Computed values

At the DFT (PBEsol) level, Mg6Se5O in P31m shows an electron effective mass m* of 0.20 m₀.

According to HSE06 hybrid DFT, Sr3AsIBr2 in P4/mmm has an electron effective mass m* of 0.36 m₀.

According to DFT (PBEsol), Cs3RbAu2Sb2 in Pm has an electron effective mass m* of 0.50 m₀.

At the DFT (PBEsol) level, Sr2HfTe4 in Pbam (remark: doubtful: the gap is so narrow that the bands may be inverted) shows an electron effective mass m* of 0.36 m₀.

According to r2SCAN meta-GGA, CoC2N2SeS in Cm has an electron effective mass m* of 2.42 m₀.

According to WC, RbZnP in P63/mmc has an electron effective mass m* of 0.13 m₀.

According to WC, BaTiP2S8 in P-3 has an electron effective mass m* of 1.65 m₀.

At the r2SCAN meta-GGA level, NaAgTe in F-43m shows an electron effective mass m* of 0.11 m₀.

At the SOGGA level, Ba4Tl3InBi2As2 in Cm (remark: doubtful) shows an electron effective mass m* of 0.41 m₀.

According to optPBE-vdW, ZrSnPtS6 in P3m1 has an electron effective mass m* of 0.58 m₀.

According to HSE06 hybrid DFT, Li2GeSe3 in Imm2 has an electron effective mass m* of 0.35 m₀.

According to HISS, NaLi2Zr3Rh3Sn3 in Imm2 (remark: doubtful) has an electron effective mass m* of 1.78 m₀.

According to LDA+U, Cd6TiO8 in Fm-3m (remark: doubtful: the gap is so narrow that the bands may be inverted) has an electron effective mass m* of 0.21 m₀.

According to HISS, ordered In0.8Al0.2N in R3m has an electron effective mass m* of 0.16 m₀.

According to DFT-LDA, AgCuAl2Te4 in I-42m has an electron effective mass m* of 0.10 m₀.

At the DFT-LDA level, As4Se4IBr3 in Cm shows an electron effective mass m* of 0.22 m₀.